Computed values

With vdW-DF, we obtain for WC-type niobium mononitride(11-20) (8.9-Å-thick slab) (remark: doubtful: it includes the strain energy of another functional's geometry) a surface formation energy of 2.93 J/m².
Calculations on ordered Sn0.75Ge0.25(001) [C2/c] (6.0-Å-thick slab) with DFT (PBEsol) yield a calculated VBM–CBM gap of 0.00 eV.
Calculations on ordered Mg0.5Zn0.5Sn0.5Ge0.5O3 [R3] with rigid-ion Morse (force field) yield an atomic volume of 10.6 Å^3/atom.
With DFT-LDA, we obtain for a neutral Zn vacancy in Zn4SnSiO8 [I-4] (28-atom cell) a total spin magnetic moment of the cell of 1.935 μ_B and a maximum atom-resolved spin moment of 0.425 μ_B.
Calculations on SnGe2Te3(010) [Cm] (8.5-Å-thick slab) with DFT (PBEsol) yield a surface formation energy of 0.30 J/m².
Calculations on PbSnS2(100) [C2/m] (20.6-Å-thick slab) with r²SCAN+rVV10 (remark: doubtful: it includes the strain energy of another functional's geometry) yield a surface formation energy of 0.39 J/m².
With r2SCAN meta-GGA, we obtain for a (10-11) slab of Zr (zirconium) (≈10-Å-thick layer) a WF of 3.81 eV.
Calculations on W substituting for Mo in MoSTe [P63mc] (1 of 8 replaced) with PBE+D3(BJ) yield an energy of substitution of 0.39 eV.
Calculations on CdZn2S3(100) [I-4m2] (7.9-Å-thick slab) with DFT-LDA yield an ionisation energy of 6.03 eV.
Calculations on Sr substituting for Ba in BaMn2As2 (barium manganese arsenide) [I4/mmm] (1 of 5 replaced) with r2SCAN meta-GGA (remark: doubtful: it includes the strain energy of another functional's geometry) yield an energy of substitution of 0.38 eV.
Calculations on CdZn3S2Se2 [P3m1] with r2SCAN meta-GGA yield an E_form of -0.87 eV per atom.
With r2SCAN meta-GGA, we obtain for a neutral In-on-Al antisite defect in ZnAlInSe4 [I-4] (35-atom simulation cell) an average displacement of first-nearest-neighbor atoms away from the defect site of 0.186 Å and a largest displacement magnitude among host-lattice atoms of 0.187 Å.